Simulation summary

Compound & Case & Theory & Remark & Ru 3d5/2 core-level binding energy relative to E$_F$ (calibrated against one experimental peak) [eV] & Ru 3d5/2 binding energy shift relative to the substrate peak [eV] \\
\hline
(2×2)-O_hcp/Ru(0001) at θ_O = 0.25 & surface Ru atom (bonded to O and 9 Ru, and to S of the adsorbate; 1.1 Å below the adsorbate-free surface's top heavy atom; one of 3 alike) beside reacted COS (split into CO (on Ru) and S (on Ru)), adsorbate coverage of 0.99 per nm² & RPBE ΔSCF on r2SCAN+rVV10 geometries & its lab check passed, but had no case like this; other products may be lower & 280.20 & 0.20 \\